optB88-vdW predicts that HfSe$_{2}$ [P6$_{3}$mc, hexagonal] (remark: without LO-TO splitting) has a highest phonon wavenumber at q = 0 (without LO–TO splitting) of 220 cm^-1.
AM05 gives LiCuInAlTe$_{4}$ [I-4, tetragonal] (uniaxially strained by +2% along [110]) a calculated minimum direct band gap of 1.134 eV.
PBEsol gives CsGaTe$_{2}$ [P-1, triclinic] (remark: without LO-TO splitting) a highest phonon wavenumber at q = 0 (without LO–TO splitting) of 229 cm^-1.
SevenNet-l3i5 (machine-learned potential) gives Ti$_{3}$AlN$_{2}$ MAX phase a formation energy per atom of -1.43 eV/atom.
PET-OMAD-S (machine-learned potential) gives Ga5As3Se3 [Pmm2] a Hill shear modulus of 26.22 GPa, a modulus of elasticity (Hill average) of 65.66 GPa, a ν$_{H}$ of 0.252, a longitudinal sound velocity v$_{l}$ (polycrystalline) of 3.919 km s⁻¹, an aggregate shear-wave velocity V$_{S}$ of 2.256 km s⁻¹ and a Debye temperature Θ$_{D}$ from the average sound velocity of 259.5 K.
TPSSh gives Pb$_{2}$SnSTe$_{2}$ [P3m1, trigonal] a calculated minimum direct band gap of 0.756 eV.
GFN1-xTB (tight binding) predicts that Ga$_{3}$AlP$_{4}$ [Amm2, orthorhombic] has a volume per atom of 22.2 Å^3/atom.
rVV10 gives Zr2SnS5Se [P3m1] (at 1 GPa) a volume per atom of 23.1 Å^3/atom.